Calculated properties

β-manganese dioxide (P4₂/mnm) / r2SCAN+U / gain of the lowest order found, collinear or not, over the try's own 1.0 meV per magnetic atom / gain of a non-collinear order with the crystal held 1.2 meV per magnetic atom / angle between the nearest spins that lie on no one line 60 ° / gain of a non-collinear order over the lowest collinear one 1.0 meV per magnetic atom / gain of a non-coplanar order over the lowest flat or collinear one 0.0 meV per magnetic atom / lead of the lowest order, collinear or not, over parallel spins 32 meV per magnetic atom